Simulation summary

formula; space group; case; theory; remark; substitution energy [eV]
MgCdTe2; P-4m2; Li incorporated on the Mg sublattice (Li(Mg)), 1 of 8 replaced; PET-OMat-S (machine-learned potential); -; 0.33
TlNaF2; R-3m; Zn incorporated on the Na sublattice (Zn(Na)), 1 of 7 replaced; PBEsol; doubtful; 2.01
demicheleite-(Br) (BiSBr); Pnma; Se substituting for S, 1 in 8; PET-MAD-S 1.6+D3(BJ) (machine-learned potential); -; 0.23
InGaP2; Pm; C incorporated on the P sublattice (C(P)) (site 4 of 6), 1 of 12 replaced; PBE+D3; doubtful: it includes the strain energy of another functional's geometry; 2.92
RhIr3O8; Cmmm; P incorporated on the O sublattice (P(O)) (site 2 of 3), 1 of 16 replaced; MACE-MPA-0 (machine-learned potential); -; 2.10
AgInTe2; R-3m; Hg substituting for In, 1 in 7; r²SCAN; -; 0.99
NbW2MoSe8; Pmm2; Fe incorporated on the W sublattice (Fe(W)) (site 2 of 2), 1 of 4 replaced; PBE+D3(BJ); doubtful; 0.63
aluminum selenide; R3; As incorporated on the Se sublattice (As(Se)) (site 2 of 4), 1 of 24 replaced; SevenNet-0 (machine-learned potential); -; 0.98
lithium gallium selenide; P-4m2; Co incorporated on the Li sublattice (Co(Li)), 1 of 8 replaced; PBEsol; doubtful; 2.83
MoAl5; P6322; Zn substituting for Al (site 1 of 3), 1 in 30; LDA; doubtful: it includes the strain energy of another functional's geometry; 0.30
TiTaSi4; F222; Sc incorporated on the Ti sublattice (Sc(Ti)), 1 of 6 replaced; PBEsol; -; 0.48
GaAl5Sb6; P3m1; Sn incorporated on the Al sublattice (Sn(Al)) (site 1 of 5), 1 of 15 replaced; PBEsol+D3; doubtful: it includes the strain energy of another functional's geometry; 0.92